[DFT (PBEsol)] tetragonal Cr5MnSi2 [P-4m2], neutral V_Mn defect, simulation box of 32 atoms: density of states within about 0.4 eV of the Fermi level = 0.767 states/eV per atom
[DFT (PBEsol)] tetragonal Ca2Pd4AgSb3 [P-4m2]: density of states within about 0.4 eV of the Fermi level = 0.441 states/eV per atom
[WC] hexagonal Hf4C3Ge [P63/mmc], neutral V_Hf defect (6-fold site), simulation box of 48 atoms: density of states within about 0.4 eV of the Fermi level = 0.220 states/eV per atom
[HSEsol] monoclinic Sr2PdGe2 [C2/m]: density of states within about 0.4 eV of the Fermi level = 0.427 states/eV per atom
[DFT (r2SCAN)] trigonal TaMoFe4 [P-3m1]: density of states within about 0.4 eV of the Fermi level = 0.987 states/eV per atom, spin polarisation near the Fermi level = -1.64 %, largest spin moment on one atom = 2.363 μB
[DFT (r2SCAN)] orthorhombic Sr5InGe2 [Fmmm]: density of states within about 0.4 eV of the Fermi level = 0.713 states/eV per atom
[HLE17] RuPd7 [Fm-3m], Mo substituting for Ru, 1 in 4 (remark: doubtful): density of states within about 0.4 eV of the Fermi level = 1.509 states/eV per atom
[HSE12s] monoclinic Ta3W3Mo [Cm], neutral V_Ta defect (site 3 of 3), simulation box of 28 atoms: density of states within about 0.4 eV of the Fermi level = 0.601 states/eV per atom